DFT results

| Crystal | System | Method | Remark | E_vac − E_CBM [eV] |
|---|---|---|---|---|
| BiSbSe3 | 2D sheet | TPSS | doubtful | 5.07 |